DFT results

r2SCAN meta-GGA run on Sr5P2O2 (P4/nmm) finished: crystal density = 3.95 g/cm³, E_hull (compound itself excluded from the hull) = 57 meV atom⁻¹, E_coh per atom = 4.37 eV atom⁻¹